Simulation summary

Formula; Space group; Case; Theory; V/N [Å3/atom]
cubic AuCsI2; Pa-3; nonmagnetic calculation; PBE; 56.5
hexagonal Re2WScB2; P-62m; nonmagnetic calculation; r2SCAN; 12.4